Computed values

OH-terminated α-cristobalite SiO2(101), 4.9 single SiOH/nm², reaction O-H* + HfCp(NMe2)3 → O-Hf(NMe2)3* + CpH (first ligand exchange), 1.63 nm² simulation cell
functional: r2SCAN+rVV10
remark: this method missed its lab check on barriers; a higher saddle may lie on the way; includes a rearrangement after desorption
overall reaction barrier, maximum energy rise from any state to a subsequent state, including product desorption: 0.87 eV

uncovered amorphous HfO2 surface, etch step *Hf + *OH + HBr(g) → *Hf-Br + H2O(g) (HBr turning OH into H2O; once the site has reacted with 1 HBr), in-plane supercell area: 1.19 nm2
functional: RPBE//r2SCAN+rVV10
remark: not checked against measurements; a better way to the gas may need less; one patch of a glass that a learned potential made; the barrier may be largely the molecule's release from another site
overall activation energy with desorption included, taken as the largest climb from any state to a later one: 1.45 eV

diffusion of subsurface N toward the Ru(0001) surface, N areal density 1.7 nm⁻², from the energetically preferred site 2.15–4.3 Å below the surface to that in the top 2.15 Å
functional: BEEF-vdW on rescaled rev-vdW-DF2 geometries
overall activation barrier Ea (not ZPE-corrected): 1.53 eV

N diffusion in Mo toward the stepped (321) surface, 1.8 nitrogen atoms per square nanometer, reaching the best surface site from the best buried site no deeper than 2.15 Å
functional: BEEF-vdW on rescaled rev-vdW-DF2 geometries
overall activation barrier Ea (not ZPE-corrected): 0.80 eV

Si(111) with one H on each top Si atom, etch step (*Si)SiH(OH)2 + H(g) → *Si• + SiH2(OH)2(g) (H• breaking the last Si-Si back bond), in-plane supercell area: 1.15 nm2
functional: rev-vdW-DF2//r2SCAN+rVV10
remark: r2SCAN+rVV10 missed its lab check on barriers; no saddle was found; semilocal DFT tends to lower or remove radicals' barriers
overall activation energy with desorption included, taken as the largest climb from any state to a later one: 0.29 eV

inward hopping of H at the Rh (111) facet, θ_H = 14.2 nm⁻² (8 atoms/cell), least-bound adatom, IS: lowest on-surface minimum, FS: lowest subsurface minimum at depth ≤ 2.15 Å, rest of the adlayer still adsorbed
functional: rev-vdW-DF2
remark: not checked against measurements
overall activation barrier Ea (not ZPE-corrected): 0.83 eV
change in the energy barrier on including zero-point energy: 0.03 eV
attempt frequency at 300 °C: 8.8e+12 s⁻¹

inward hopping of C at the W (110) facet, C coverage 1.8 atoms/nm², from the most stable surface site to the most stable subsurface site up to 2.15 Å deep
functional: rev-vdW-DF2
overall activation barrier Ea (not ZPE-corrected): 2.21 eV
change in the energy barrier on including zero-point energy: -0.01 eV
attempt frequency at 300 °C: 4.3e+12 s⁻¹

inward hopping of H at the Ir (111) facet, H coverage 1.7 atoms/nm², from the most stable surface site to the most stable subsurface site up to 2.15 Å deep
functional: r2SCAN+rVV10 on rescaled rev-vdW-DF2 geometries
overall activation barrier Ea (not ZPE-corrected): 1.77 eV

Nb(110) with its terrace covered by 4.9 Cl per nm², etch step *NbCl3 + *Cl → NbCl4(g) (the Nb is an adatom, and takes Cl from the terrace), in-plane supercell area: 1.23 nm2
functional: r2SCAN+rVV10
remark: not checked against measurements; the open-shell product is less sure
overall activation energy with desorption included, taken as the largest climb from any state to a later one: 5.50 eV

diffusion of subsurface B toward the Pt(111) surface, 2.1 boron atoms per square nanometer, reaching the best surface site from the best buried site no deeper than 2.15 Å
functional: rev-vdW-DF2
remark: not checked against measurements
overall activation barrier Ea (not ZPE-corrected): 0.53 eV
change in the energy barrier on including zero-point energy: -0.01 eV
attempt frequency at 300 °C: 7.1e+12 s⁻¹